HISS gives O interstitial in amorphous InGaZnO₄ (at a site where it rests at charge 0 as a peroxide ion, with O bonded to Zn at 1.97 Å, Zn at 2.02 Å, In at 2.52 Å, and O bonded to Ga at 1.92 Å, In at 2.23 Å) (remark: a learned potential made the glass; not checked against measurements, and a related check on crystals missed; a single hole may be bound too weakly; one site in one model; a lower form of another sort isn't counted) a (-1/0) defect level below the bottom of the conduction band of 0.67 eV, a (-2/-1) defect level below the bottom of the conduction band of 1.78 eV, a (-1/0) defect level above the top of the valence band of 2.76 eV and a (-2/-1) defect level above the top of the valence band of 1.65 eV.